| crystal | symmetry | functional | frequency of the strongest IR mode [cm-1] | integrated IR intensity (strongest peak) [km/mol] | total infrared absorption intensity [km/mol] | frequency of the highest polar LO mode [cm-1] |
|---|---|---|---|---|---|---|
| ZnAl2S4 | Fd-3m | r²SCAN | 338 | 2622 | 3890 | 478 |
| AlLaCaO4 | I4mm | r²SCAN | 178 | 1679 | 5997 | 778 |
| C14H14CoN8O2 | P21/c | r²SCAN+rVV10 and HSE06 | 2128 | 3968 | 10070 | 3220 |
| GaAgSiSe4 | I-4 | r²SCAN+rVV10 and r²SCAN | 399 | 701 | 1676 | 434 |
| InLuO3 | P63cm | r²SCAN | 263 | 1448 | 3315 | 645 |
| Zn2GeSe4 | I-4 | r²SCAN | 259 | 347 | 1205 | 299 |
| DyCuS2 | Pnma | r²SCAN | 194 | 525 | 1471 | 369 |
| NdBO3 | Pnma | r²SCAN | 1287 | 1159 | 3951 | 1412 |